First-principles data

| Compound | System | Functional | Remark | Result |
|---|---|---|---|---|
| melt-quenched amorphous InGaZnO$_{4}$ (quench rate 3 K/ps) | O atom (bonded to 1 In, 1 Ga and 1 Zn; 2.55 Å from the defect) at an O vacancy (charge +2; the missing O was bonded to 2 In, 1 Ga and 1 Zn; nearest metals Zn at 2.0 Å, In at 2.4 Å, Ga at 2.6 Å, In at 2.8 Å and Zn at 3.2 Å) | HSE06 on r2SCAN geometries | such values missed their lab check; a learned potential made the glass | electric quadrupole coupling constant C_Q of the O-17 nucleus 6.20 MHz |
| gaseous PCl2(SMe) | name: dichloro(methanethiolato)phosphine | CCSD(T)//ωB97X-D3(BJ) | not checked against measurements | vertical ionization potential 9.74 eV; AIE 9.00 eV; adiabatic electron affinity 1.15 eV; E(neutral) − E(anion) at the anion's equilibrium geometry 3.01 eV |
| aqueous SiH(GeH$_{3}$)(SiH$_{3}$)-GeH$_{3}$ + OH⁻ reaction (Si–Ge cleavage, SiGe cluster model) | extra explicit H2O: 3, etchant: 1 mol/L, pathway: direct, no adduct | ωB97M-V/C-PCM//B3LYP-D4 | this method missed its lab check; the change with temperature is unreliable; ωB97M-V's barriers for Ge and SiGe are far above those from measured etch rates | log10 k (Eyring, per bond, k in s⁻¹, 80 °C, 1 M etchant) 1.8 |
| amorphous multicomponent oxide with In, Ga and Zn cations in a mole ratio of 1:1:4 | O atom (bonded to 3 In and 1 Zn; 3.89 Å from the defect) at interstitial H (charge +1; as a hydroxyl; nearest metals Zn at 2.5 Å, Zn at 2.5 Å, In at 2.6 Å, Zn at 2.7 Å and In at 2.7 Å) | r2SCAN | such values missed their lab check; a learned potential made the glass; includes a lasting rearrangement of the glass | electric quadrupole coupling constant C_Q of the O-17 nucleus -2.37 MHz; quadrupole asymmetry parameter η 0.46 |